r²SCAN+rVV10 predicts that Se$_{4}$SrTb$_{2}$ (Pnma, no. 62) has an electron effective mass m* of 0.50 m0. r²SCAN+rVV10 predicts that C7H4N4O3Zn (P21/c) has an electron effective mass m* of 3.80 m0. r²SCAN+rVV10 predicts that B$_{12}$H$_{18}$N$_{2}$Na$_{2}$ (P$\bar{3}$m1, no. 164) has an electron effective mass m* of 0.50 m0. r²SCAN predicts that Ge$_{2}$Na$_{2}$O$_{7}$Zr (P$\bar{1}$, no. 2) has an electron effective mass m* of 0.50 m0. r²SCAN predicts that CuPd2O5 (C2/c) has an electron effective mass m* of 1.50 m0. r²SCAN+rVV10 predicts that AtNZr (Pmmn, no. 59) has an electron effective mass m* of 0.45 m0. r²SCAN gives NaCl (table salt) an electron effective mass m* of 0.41 m0. r²SCAN+rVV10 predicts that Br$_{4}$Ga$_{2}$Pb (Cmmm, no. 65) has an electron effective mass m* of 0.37 m0. r²SCAN+rVV10 gives As$_{5}$BrCa$_{8}$ (I$\bar{4}$, no. 82) an electron effective mass m* of 1.30 m0. r²SCAN+rVV10 gives LiAu2Br5 (P1) an electron effective mass m* of 1.90 m0. r²SCAN+rVV10 predicts that C$_{34}$H$_{28}$O$_{2}$ (P$\bar{1}$, no. 2) has an electron effective mass m* of 7.50 m0. r²SCAN+U gives CNa$_{2}$O$_{7}$SiV (P2$_{1}$/m, no. 11) an electron effective mass m* of 7.50 m0. r²SCAN gives Y$_{2}$Ti$_{2}$O$_{7}$ (yttrium dititanate) (Cmc2$_{1}$, no. 36) an electron effective mass m* of 3.10 m0. r²SCAN gives Al$_{2}$Fr$_{3}$H$_{9}$ (P6$_{3}$/mmc, no. 194) an electron effective mass m* of 0.48 m0. r²SCAN+rVV10 gives InSI (indium sulfoiodide) (Pmmn, no. 59) an electron effective mass m* of 0.53 m0. r²SCAN+rVV10 gives Cl$_{3}$Cs$_{2}$Na (Cmcm, no. 63) an electron effective mass m* of 0.45 m0.